Calculated properties

We ran transition-state theory on r²SCAN+rVV10 on Mo(CO)6 adsorbed on a full inhibitor layer of (dimethylamino)trimethylsilane (bound by SiMe3(NMe2) → SiC5H14N* + ½ H2; 2.0 per nm²), less one molecule per cell, on clean molybdenum (110) surface (surface cell area 1.54 nm², p = 10 Pa) (remark: not checked against measurements; the adsorbed molecule has taken so much charge that it has all but reacted; with estimated vibrations) and found that its log10(equilibrium coverage) of the molecularly adsorbed species at 250 °C, as a fraction of sites and with reactions neglected is 0.0.
We ran DFT (r2SCAN) on t-ZrO<sub>2</sub> (space group P42/nmc) co-doped with 6.25% La and 6.25% Al on cation sites plus 3.12% compensating V_O per O site (zero stress, one Zr<sub>28</sub>La<sub>2</sub>Al<sub>2</sub>O<sub>62</sub> special quasirandom structure (SQS)) (remark: not checked against measurements; the tetragonal cell is distorted, and is tetragonal only on average) and found that its average high-frequency dielectric constant ε<sub>∞</sub> is 4.91.
We ran hybrid DFT (HSE06) on B<sub>i</sub> in BN (F-43m, cubic) (charge 0, spin 1/2, about C2v symmetry, nucleus: B with 4 N at 1.54 to 1.58 Å, 2.43 Å from the atom with the most spin, mean of 2 alike) and found that its e²qQ/h for ¹¹B is -0.25 MHz, its EFG asymmetry (V<sub>xx</sub> − V<sub>yy</sub>)/V<sub>zz</sub> is 0.72, its net spin within the atom's Voronoi cell is 0.001 electrons and its net s-electron spin within the atom's projector augmented-wave sphere is 0.001 electrons.
We ran PBEsol ΔSCF on r²SCAN geometries on Ge on N's site in wurtzite AlN (P63mc) (charge -1, atom: Al with 3 N at 1.89 to 1.90 Å and 1 Ge at 2.20 Å, 2.2 Å from the defect) (remark: such values missed their lab check, which had only other elements) and found that its ΔBE(Al 2p) vs. defect-free bulk is -1.35 eV.
When the etch step (*O)3Si(CH3) + HF(g) + H2O(g) → (*O)2SiF(CH3) + *OH + H2O(g) (HF breaking the Si-O back bond, with H2O as the proton's relay) on SiO<sub>2</sub> (amorphous, Si-CH<sub>3</sub> coverage 4.1 nm⁻²) (initial coordination shell of the reacting Si: 3 O at 1.62, 1.64 and 1.67 Å plus 1 C at 1.85 Å, scissile bond 1.62 Å, supercell area 1.45 nm²) is calculated with transition-state theory on HSE06-D3(BJ)//r²SCAN+rVV10 with a ωB97M-V cluster correction (remark: r2SCAN+rVV10 missed its lab check on barriers; may include the release of crowding strain; one patch of a glass that a learned potential made; one site of one small amorphous model), the common logarithm of the rate coefficient in s⁻¹ for crossing the barrier from the adsorbed state at 25 °C is -5.2, the common logarithm of the rate coefficient in s⁻¹ for crossing the barrier from the adsorbed state at 250 °C is 1.6 and the common logarithm of the rate coefficient in s⁻¹ for crossing the barrier from the adsorbed state at 600 °C is 5.1.
We ran HSE06 (partly with r²SCAN force constants) + T-matrix and Boltzmann transport on S<sub>P</sub> in GaP (q = +1, n<sub>def</sub> = 1 × 10²⁰ cm⁻³, no scattering by free carriers) (remark: the same calculation in r2SCAN missed its lab check on dopants that give free carriers; the defect's scattering is probably a little low) and found that its κ<sub>lat</sub> at 300 K with the defect modeled as a pure force-constant perturbation is 87.5 W/(m·K).
We ran DFT (r2SCAN) on an O atom (bonded to 4 In; 3.66 Å from the defect) at interstitial H (charge -1; as a hydroxyl; nearest metals Ga at 2.4 Å, In at 2.4 Å, Zn at 2.6 Å, In at 2.8 Å and In at 3.1 Å) in In-Ga-Zn oxide (amorphous, 10:1:1 metal atomic ratio) (remark: not checked against measurements; a learned potential made the glass; metals trap two of the electrons, and in HSE06 such forms are almost never as stable as charge +1; includes a lasting rearrangement of the glass; without the cell's charged background, about 0.2 eV higher per unit of positive charge; with the core hole its sign may differ) and found that its initial-state contribution to the O 1s binding energy shift from the average over O atoms in the defect-free film is -0.32 eV and its change in the atom's initial-state O 1s binding energy on introducing the defect is -0.06 eV.
When IrF* → Ir* + F* on O-precovered Ir(111) (7.8 O/nm²) (A = 1.03 nm²) is calculated with RPBE//rev-vdW-DF2 (remark: this method puts whole depositions too far uphill), the energy change of the surface reaction, each species adsorbed on its own is 0.16 eV.
We ran hybrid DFT (HSE06) on interstitial B in HfZrO4 (P21) (an ordered alloy, with the pure elements as reservoirs) (remark: a lower state may be missing; not checked against measurements) and found that its formation energy for E<sub>F</sub> in the middle of the band gap is 0.17 eV, its energetically most favorable charge state, Fermi level halfway between VBM and CBM is 3 e, its formation energy (charge +3, Fermi level at VBM) is -8.45 eV and its formation energy (charge -1, Fermi level at VBM) is 8.37 eV.
We ran r²SCAN-D4/SMD//B3LYP-D4 on the aqueous cleavage of the Sn-O bond of Sn(OH)3-OIn(OH)2(H2O) (a cluster model of an oxide of In, Ga, Zn or Sn, such as IGZO or ITO) by HCl (3 further explicit waters, etchant at 1 mol/L, its parts already together, a path on which the metal first binds the new group) (remark: this method missed its lab check; the metal has fewer neighbors than in many solids, so may react far more easily than its film; the metal may hold too few waters; ωB97M-V's barriers on metals are below measured ones; forms with a further bridge, which can be much lower, were left out) and found that its Gibbs free energy barrier at 25 °C (largest rise from the reactants or any preceding minimum) is 60.7 kJ/mol and its log10 of the pseudo-first-order Eyring rate constant per bond in s⁻¹ at 25 °C and 1 mol/L preassociated etchant is 2.2.
We ran DFT (r2SCAN) on Al (Fm-3m, cubic) (under [211] uniaxial tensile stress) and found that its length of the most stretched Al–Al bond at 0% tensile strain is 2.820 angstrom, its length of the most stretched Al–Al bond at 1% tensile strain is 2.839 angstrom, its length of the most stretched Al–Al bond at 2.5% tensile strain is 2.868 angstrom, its length of the most stretched Al–Al bond at 5% tensile strain is 2.918 angstrom, its length of the most stretched Al–Al bond at 7.5% tensile strain is 2.969 angstrom and its length of the most stretched Al–Al bond at 10% tensile strain is 3.022 angstrom.
We ran r²SCAN-D4//PBE0-D3(BJ) on gaseous TaBr (remark: spin-orbit coupling is treated only roughly; a ground state's spin is unsure) and found that its energy of the quintet relative to the triplet is -6.6 kJ/mol and its ΔE(BS singlet − triplet) is 20.6 kJ/mol.
When the reaction Al* + 3 F* + Hhfac(g) → Al vacancy + AlF2(hfac)(g) + HF(g) at a top Al atom (originally bonded to 5 F) on α-AlF3(11-20) (1.39 nm² cell) is calculated with HSE06-D3(BJ)//r²SCAN+rVV10 (remark: r2SCAN+rVV10 missed its lab check on which materials etch), the total reaction energy per atom removed is 2.97 eV.
When H2 adsorbed on a full inhibitor layer of butanal (bound by butanal + H* → C4H9O*; 3.0 per nm²) on hydroxylated m-ZrO<sub>2</sub>(-111) surface (4.5 bridging OH/nm²) (surface cell area 1.33 nm², p = 10 Pa) is calculated with transition-state theory on optB88-vdW//r²SCAN+rVV10 (remark: r2SCAN+rVV10 missed its lab check on layers' densities and losses; the reference surface relaxed to a lower form), the log10(equilibrium coverage) of the molecularly adsorbed species at 250 °C, as a fraction of sites and with reactions neglected is -7.8.
When the gas-phase reaction GeH2I2 → GeH2I + I is calculated with ωB97M-V//PBE0-D3(BJ), the bond-breaking enthalpy at 298 K is 249.0 kJ/mol, the ΔG<sub>r</sub> at 298 K and 1 bar is 208 kJ/mol, the ΔG<sub>r</sub> at 500 K and 1 bar is 179 kJ/mol and the ΔG<sub>r</sub> at 700 K and 1 bar is 151 kJ/mol.
We ran RPBE on Nb<sub>Al</sub> in AlRu (Pm-3m, cubic) (remark: not checked against measurements) and found that its formation energy relative to the most stable Nb site in the extreme Ru-rich limit, where a native defect has zero formation energy is 0.00 eV, its formation energy relative to the most stable Nb site in the extreme Al-rich limit, where a native defect has zero formation energy is 0.00 eV and its E<sub>f</sub> − E<sub>f</sub>,min for Nb sites at mid-range chemical potentials is 0.00 eV.
We ran r²SCAN+rVV10 on rescaled rev-vdW-DF2 geometries on Mo in place of one N atom 2.1 Å below the TiN(100) surface (remark: the same calculation in rev-vdW-DF2 missed its lab check on pure metals; metastable, as a structure with a displaced host atom lies over 1 eV lower) and found that its substitution energy (Mo taken from solid Mo, N returned to gaseous NH3 minus 3/2 H2) is 10.66 eV and its impurity segregation energy, E(this site) − E(same site type 4.3 Å deep) is 0.25 eV.
We ran harmonic transition-state theory on rev-vdW-DF2 on the loss of one H atom from adsorbed CH<sub>2</sub>NC to the Rh(111) surface, leaving CHNC* and H* (remark: this method missed its lab check on barriers) and found that its base-10 logarithm of the forward reaction rate constant in s⁻¹ at 200 °C is 6.0, its base-10 logarithm of the forward reaction rate constant in s⁻¹ at 300 °C is 7.1, its base-10 logarithm of the forward reaction rate constant in s⁻¹ at 400 °C is 7.8 and its log10 k<sub>b</sub> (s⁻¹ per site, unit coverages) at 300 °C is 8.2.
When Mn<sub>Ge</sub> in Ge is calculated with DFT (r2SCAN), the net atomic charge of Mn from Bader analysis, defect charge state 0 is 0.62 e and the net atomic charge of Mn from Bader analysis, defect charge state -1 is 0.64 e.
We ran PBE0-D3(BJ)//ωB97X-D3(BJ) on the gas-phase dissociative ionization e⁻ + SiH2(SiMe3) → SiH2⁺ + SiMe3 + 2 e⁻ (remark: not checked against measurements) and found that its thermochemical reaction threshold ΔE(0 K) is 11.65 eV.
When gaseous AlMeBr (name: bromo(methyl)aluminium) is calculated with ωB97X-D3(BJ), the Al–C interatomic distance is 1.962 angstrom, the Al–Br interatomic distance is 2.276 angstrom and the bond angle ∠(Br–Al–C) is 115 deg.
When Ta (Im-3m, cubic) is calculated with DFT-PBEsol, the cell parameter a is 3.280 angstrom. In experiments on Ta (Im-3m), a = 3.3 Å (cubic).
We ran rev-vdW-DF2 on the reaction SiH4* + Cl* → SiH3* + HCl* on Ru/Si-terminated CsCl-type RuSi(110) (remark: this method missed its lab check; no saddle was found on the path; the top lies below the separated reactants or products) and found that its maximum energy along the proposed reaction path, relative to the separately adsorbed reactants is 0.65 eV.
We ran PBEsol on HSE06 geometries on F<sub>O</sub> in sapphire (Al<sub>2</sub>O<sub>3</sub>) (charge 0, spin 1/2, about C2 symmetry, nucleus: Al with 1 F at 1.78 Å and 5 O at 1.85 to 1.97 Å, 2.96 Å from the atom with the most spin, mean of 2 alike) (remark: this charge is never the stable one; the isotropic part lacks core polarization) and found that its isotropic component of the aluminum-27 hyperfine interaction is 37.6 MHz and its axial part b of the aluminum-27 hyperfine interaction (A∥ = A<sub>iso</sub> + 2b) is 1.54 MHz.